First-principles data

Ge3Si6Sn (space group R3m) by mTASK → calculated smallest direct gap 0.982 eV
In2AlGaB2As6 (space group P1) by M06-SX → calculated smallest direct gap 1.250 eV
pyrite-type GeO2 by HISS → calculated smallest direct gap 4.715 eV [experiment: GeO2 (rutile, P42/mnm): band gap 4.68 eV]
8H-CSi, ε_biax = +0.5% in the (0001) plane by HSE12s → calculated smallest direct gap 3.909 eV [experiment: unstrained CSi (3C, F-43m): smallest direct gap 6.0 eV (298 K)]
Ga2InN4Sc (space group C2/m) by PBEsol → calculated smallest direct gap 1.986 eV
InAlN2 (space group P3m1), +1% biaxial strain in the (11-20) plane by evGW0@r2SCAN → calculated smallest direct gap 1.984 eV [experiment: Al0.5In0.5N (alloy, wurtzite, P63mc): optical gap 2.56 eV (film, sputtered on sapphire, degenerate n-type 10^20-10^21 cm-3, Burstein-Moss shifted)]
Br6CsHgIn (space group P312), lattice parameters set to CsHgInCl6 values by HSE06 → calculated smallest direct gap 3.685 eV
LaSi2TaO8 (space group I-4m2) by B1WC → calculated smallest direct gap 4.570 eV
Y2TeSeF2 (space group C2/m) by DD-RSH-CAM → calculated smallest direct gap 2.046 eV
CaFH2Rb (space group P4/mmm) by CAM-B3LYP → calculated smallest direct gap 7.402 eV
AlBN2 (space group Cm), ε_biax = +1% in the (010) plane by HSE12 → calculated smallest direct gap 4.354 eV
NaVOCl4 (space group C2) by rVV10 → calculated smallest direct gap 1.141 eV